When the aqueous cleavage of the Ge-Si bond of Ge(OH)2-Si on an edge of a ten-atom cage cut from silicon and capped with H, as on a (100) face, with Si elsewhere (a cluster model of SiGe) by OH⁻ (3 further explicit waters, etchant at 1 mol/L, associative path) is calculated with r2SCAN-D4/SMD//B3LYP-D4 (remark: this method missed its lab check), the Gibbs free energy of the reactant complex relative to the separated reactants at 25 °C is -6.6 kJ/mol, the G<sub>rel</sub> of the 1st TS (forming Ge–O bond, 25 °C, zero at separated reactants) is 32.1 kJ/mol, the Gibbs free energy of the first intermediate (adduct) relative to the separated reactants at 25 °C is 22.9 kJ/mol, the free energy of intermediate 2, with the bond cleaved and a new group on the centre, relative to the isolated reactants at 25 °C is 36.4 kJ/mol, the G(TS3, H transfer) − G(isolated reactants) at 25 °C is 49.9 kJ/mol and the ΔG<sub>PC</sub> relative to isolated reactants (T = 25 °C) is -2.3 kJ/mol.
We ran RPBE//r2SCAN+rVV10 on the ligand transfer F* + SiCl(CH3)3 → Cl* + SiF(CH3)3, which hands Cl to a top Sc atom (originally bonded to 5 F) on fivefold site of ScF<sub>3</sub>(100) (1.62 nm² cell) (remark: r2SCAN+rVV10 missed its lab check on barriers) and found that its activation barrier relative to the adsorbed state is 1.24 eV, its transition-state energy vs. reactants at infinite separation is 1.22 eV and its activation energy of the reverse reaction, measured from the adsorbed products is 1.20 eV.
When one Sb adatom on O/TiN(111) (θ_O = 1 ML, O on the sites of the next N layer) is calculated with r2SCAN+rVV10 (remark: an idealized termination), the shortest distance to an O atom at the transition state of the lowest-barrier hop is 2.03 Å, the transition-state height above the clean surface's topmost atom, for the lowest-barrier hop is 1.56 Å, the Bader charge at the transition state for the most favourable hop is 1.62 e and the absolute Hirshfeld spin moment of the adatom at the saddle point of the easiest hop is 0.40 Bohr magnetons.
We ran transition-state theory on PBEsol on a single Co adatom on Pt(111) under 3% of biaxial tension (remark: not checked against measurements) and found that its surface-diffusion hop rate per path, lowest-barrier direction, 25 °C is 6.2e+06 s⁻¹, its surface-diffusion hop rate per path, lowest-barrier direction, 100 °C is 9.4e+07 s⁻¹, its surface-diffusion hop rate per path, lowest-barrier direction, 250 °C is 2.1e+09 s⁻¹ and its surface-diffusion hop rate per path, lowest-barrier direction, 400 °C is 1.2e+10 s⁻¹.
We ran harmonic transition-state theory on RPBE//rev-vdW-DF2 on the HCOOH* → CHOH* + O* step on the (0001) facet of Ru precovered with 1.3 DMBD per nm² (1.59 nm² cell, dmbd: 2,3-dimethylbutadiene) (remark: an adsorbed state may be short-lived) and found that its log10(k<sub>rev</sub>/s⁻¹) at 300 °C, per site at unit coverages is 3.3.
When the gas-phase ligand-exchange reaction RuCl4 + Al(C2H5)3 → Ru(C2H5)Cl3 + Al(C2H5)2Cl is calculated with transition-state theory with Eckart tunneling on PW6B95-D3(BJ)//ωB97X-D3(BJ) (ωB97X-V for some structures) (remark: not checked against measurements; a ground state's spin is unsure; part of the path wasn't followed, so the barrier may be higher; overstated, as the saddle lies below the reactants), the decadic logarithm of the reaction rate constant in cm³ per molecule per second at 100 °C in the high-pressure limit is -10.2, the decadic logarithm of the reaction rate constant in cm³ per molecule per second at 200 °C in the high-pressure limit is -11.2, the decadic logarithm of the reaction rate constant in cm³ per molecule per second at 300 °C in the high-pressure limit is -11.8 and the decadic logarithm of the reaction rate constant in cm³ per molecule per second at 400 °C in the high-pressure limit is -12.3.
We ran HSE06 on Ta on Ga's site in zinc-blende GaAs (space group F-43m) (in its lowest form at each charge) and found that its ΔE<sub>f</sub> (q = +2, E<sub>F</sub> = E<sub>VBM</sub>) at a hydrostatic volume change ΔV/V<sub>0</sub> = -1.5% is 82 meV, its ΔE<sub>f</sub> (q = +2, E<sub>F</sub> = E<sub>VBM</sub>) at a hydrostatic volume change ΔV/V<sub>0</sub> = +1.5% is -78 meV, its formation energy shift for q = +2 at E<sub>F</sub> = E<sub>V</sub> under -2% in-plane biaxial strain on (001), energetically preferred orientation is 269 meV, its formation energy shift for q = +2 at E<sub>F</sub> = E<sub>V</sub> under +2% in-plane biaxial strain on (001), energetically preferred orientation is 143 meV, its change in defect formation energy at -1% strain under uniaxial stress along [110] for charge state +2, most favorable orientation, Fermi level at the VBM is 145 meV and its change in defect formation energy at +1% strain under uniaxial stress along [110] for charge state +2, most favorable orientation, Fermi level at the VBM is 35 meV.
When a C atom (in C3H10NSi; bonded to 3 H and Si; one of 3 alike) of reacted SiMe3(NHSiMe3) (split into C3H9Si (on Si) and C3H10NSi (on Si)) on pristine NiSi(010) in the Pnma setting with b as the smallest lattice parameter (coverage 0.44 per nm²) is calculated with PBEsol ΔSCF on r2SCAN+rVV10 geometries (remark: its lab check passed, but had no case like this; the thin slab distorts; the surface is metastable, as it has a lower form; other products may be lower; a charge-transfer final state, so the main line may lie higher), the C 1s BE (vs. E<sub>F</sub>, one-point calibration to experiment) is 284.34 eV.
We ran r²SCAN on a B-on-Si substitution next to a La-on-Hf substitution in HfSiO<sub>4</sub> (space group #141) (in its lowest form at each charge) (remark: the pair may not be bound; not checked against measurements) and found that its relaxation volume at charge -2, Fermi level at the top of the valence band is 12.1 Å³, its relaxation volume in charge state -2 with the Fermi level at the conduction band minimum is 4.2 Å³, its gradient of formation energy against tensile biaxial strain, (001) plane, charge -2, p-type limit (E<sub>F</sub> at VBM) is -270 meV/%, its rate of change of the formation energy with uniaxial-stress tensile strain along [100], q = -2, Fermi energy at the valence band edge, lowest value over orientations is -130 meV/% and its strain coefficient of the formation energy (tension positive) for uniaxial loading along [100] with free lateral relaxation, most positive over orientations, charge -2, Fermi level at E<sub>V</sub> is -126 meV/%.
When the reaction Ru(acac)2(CO)2* → Ru(CH3C(O)CC(CH3)O)(acac)(CO)2* + H* on Ru/Si-terminated CsCl-type RuSi(110) (acac: acetylacetonate) is calculated with rev-vdW-DF2 (remark: this method puts whole depositions too far uphill), the reaction energy E<sub>rxn</sub>, non-interacting separate adsorbates is -0.63 eV.
When a Pd-on-Si substitution in 4H-SiC (4H polytype, charge -2, spin 1, on the hexagonal site of Si, about C3v symmetry, nucleus: C with 4 Si at 1.87 to 1.90 Å, 4.77 Å from the atom with the most spin, mean of 6 alike) is calculated with r2SCAN on HSE06 geometries (remark: the ground state is unsure), the Voronoi atomic spin population ρ is 0.028 electrons.
When single Ti atom on freestanding 1H-MoTe<sub>2</sub> monolayer with one Te vacancy in the top Te layer is calculated with RPBE on r2SCAN+rVV10 geometries (remark: the same calculation in r2SCAN+rVV10 missed its lab check), the binding energy at the most stable site, relative to the free atom (positive = bound) is 5.08 eV, the energy of the transition state for crossing the sheet, with the free atom as zero is -1.41 eV, the energy change from an adatom on the pristine sheet to the most stable site is -3.64 eV and the saddle-point energy for permeation through the sheet, relative to an adatom on the pristine sheet is 0.03 eV.
When a N-on-O substitution next to a Ti-on-Zr substitution in monoclinic ZrO<sub>2</sub> (space group #14) (charge -1, on the O site with 4 Zr at 2.15 to 2.27 Å, atom: Ti with 1 N at 1.94 Å and 6 O at 1.96 to 2.39 Å, part of the defect) is calculated with r²SCAN, the QTAIM atomic charge of Ti in the ground state is 2.25 e.
When the etch step (*F)(*PH)GaF2 → the surface without it + GaF3(g) (GaF3 leaving; once the site has reacted with 3 HF) on bare GaP(110) surface (1.25 nm² cell) is calculated with HSE06-D3(BJ)//r2SCAN+rVV10 (remark: not checked against measurements), the overall reaction energy to the desorbed products is 2.15 eV and the reaction energy of the product desorption step is 2.10 eV.
When a surface Hf atom (bonded to 6 O, and to Cl of the adsorbate; 1.3 Å below the adsorbate-free surface's top heavy atom; one of 3 alike) beside reacted SOCl2 (split into ClOS (on Hf and O) and Cl (on Hf)) on pristine monoclinic HfO<sub>2</sub>(-111) (coverage 0.76 per nm²) is calculated with HSE06 ΔSCF on r2SCAN+rVV10 geometries (remark: its lab check passed, but had no case like this; other products may be lower; less sure for a transition metal in a compound), the binding energy offset of the hafnium 4f7/2 photoemission peak from the substrate's own peak is 0.12 eV.
When the band of the bend of GeH bonded to three Si (2 modes per cell) at the reacting site before the step Cl* + H* → HCl(g) (at an adatom and the nearest rest atom (Si-Cl and Ge-H)) on otherwise clean Si(111)-2×2 with adatoms (1.5 nm² cell) is calculated with rev-vdW-DF2 (remark: not checked against measurements), the per-cell infrared absorption intensity for light polarized normal to the surface is 0.0 km/mol.
We ran rev-vdW-DF2 on SiF<sub>2</sub>I<sub>2</sub>/ZrSi<sub>2</sub>(021) (c < a < b setting, Si-terminated) (remark: this method missed its lab check on binding energies; some starts fell apart, so it may be short-lived) and found that its harmonic Gibbs free energy of adsorption at 10 Pa and 200 °C is 0.69 eV, its harmonic Gibbs free energy of adsorption at 10 Pa and 300 °C is 0.94 eV and its harmonic Gibbs free energy of adsorption at 10 Pa and 400 °C is 1.19 eV.
When Na+In co-substituted rocksalt ZnO (cation-site fractions: 8.33% Na, 8.33% In) (stress-free, one quasi-random Zn40Na4In4O48 cell) is calculated with HSE06 on r2SCAN+rVV10 geometries (remark: not checked against measurements), the valence band offset relative to the wurtzite phase (anion-aligned) is -0.14 eV and the CBM offset from the wurtzite phase with alignment at the anions is 0.46 eV.
We ran LAK on r2SCAN geometries on an In atom (bonded to 6 O; 3.92 Å from the defect) at interstitial H (charge +1; as a hydroxyl; nearest metals Ga at 2.5 Å, In at 2.6 Å, In at 2.8 Å, In at 2.8 Å and In at 3.1 Å) in amorphous In-Ga-Zn oxide (In:Ga:Zn = 2:3:1) (remark: such values missed their lab check, which had only other elements; a learned potential made the glass; the sign means little, as η is near 1) and found that its ¹¹⁵In quadrupole coupling C_Q (eQV_zz/h) is -72 MHz.
We ran r2SCAN+rVV10 on the TaN/Al<sub>0.67</sub>Sc<sub>0.33</sub>N/TaN stack in short circuit ((0001)-oriented wurtzite film, Ta-terminated (111) electrodes) (8 cation planes thick, ordered alloy with zigzag chains of the rarer cation, rock-salt TaN strained to fit the film, abrupt single-domain model, polarized from bottom to top, with one N moved from the film's outermost layer into the electrode at the top interface, one per 55 Å², neutral cell, planes counted from the interface that the polarization points away from) (remark: not checked against measurements; the electrode is strained by up to 5.4%; an electrode reconstructed; the defect may be spread over several sites) and found that its mean cation Bader charge q<sub>Bader</sub> in cation plane 1 is 2.21 e, its mean cation Bader charge q<sub>Bader</sub> in cation plane 2 is 2.23 e, its mean cation Bader charge q<sub>Bader</sub> in cation plane 3 is 2.23 e, its mean cation Bader charge q<sub>Bader</sub> in cation plane 4 is 2.23 e, its mean cation Bader charge q<sub>Bader</sub> in cation plane 5 is 2.23 e and its mean cation Bader charge q<sub>Bader</sub> in cation plane 6 is 2.23 e.
We ran harmonic transition-state theory on optB88-vdW//rev-vdW-DF2 on the surface step CH<sub>3</sub>NH<sub>2</sub>* → CH<sub>3</sub>* + NH<sub>2</sub>* on aluminum/copper-terminated θ-CuAl<sub>2</sub>(101) (remark: the same calculation in rev-vdW-DF2 missed its lab check on barriers) and found that its base-10 logarithm of the forward reaction rate constant in s⁻¹ at 200 °C is -3.5, its base-10 logarithm of the forward reaction rate constant in s⁻¹ at 300 °C is -0.6, its base-10 logarithm of the forward reaction rate constant in s⁻¹ at 400 °C is 1.4, its log10(k<sub>rev</sub>/s⁻¹) at 300 °C, per site at unit coverages is -8.3 and its log10 of the reaction probability per gas-surface collision at 300 °C is -8.3.
When the reaction Si3H8* → SiH3SiH2* + SiH3* on Ni-terminated δ-Ni2Si(100) (axes b < a < c) precovered with 2.9 PF3 per nm² (1.05 nm² cell) is calculated with RPBE//rev-vdW-DF2 (remark: not checked against measurements; the layer rearranges into a higher form than its reference, and a lower one may exist; an adsorbate has partly split; it may split as it lands), the reaction energy E<sub>rxn</sub>, non-interacting separate adsorbates is -1.18 eV.
We ran PBEsol ΔSCF on r2SCAN+rVV10 geometries on an O atom (bonded to C, and to Ti of the surface) of intact adsorbed acetic acid on pristine anatase TiO<sub>2</sub>(101) (coverage 0.86 per nm²) and found that its O 1s BE (vs. E<sub>vac</sub> of the adsorbate-free surface, one-point calibration to experiment) is 537.91 eV and its binding energy offset of the oxygen 1s photoemission peak from the substrate's own peak is 2.24 eV.
When the recoil ejection of H from the surface of (111)-oriented copper with 1.5 × 10¹⁴ hydrogen atoms/cm² added to its bare surface (kick along the outward normal to the H atom, which has 3 H-Cu bonds to the surface and is outermost, 0.66 nm² cell at 0 K) is calculated with r2SCAN molecular dynamics (remark: this method missed its lab check on differences between elements' cohesive energies; from the kinematics of one elastic head-on hit from behind, so not a sputtering threshold), the minimum He ion energy needed to transfer the threshold recoil energy is 4.13 eV, the minimum Ne ion energy needed to transfer the threshold recoil energy is 14.6 eV, the minimum Ar ion energy needed to transfer the threshold recoil energy is 27.6 eV, the minimum Kr ion energy needed to transfer the threshold recoil energy is 56.5 eV, the minimum Xe ion energy needed to transfer the threshold recoil energy is 87.8 eV and the knock-on threshold (incident electron energy) is 1.22 keV.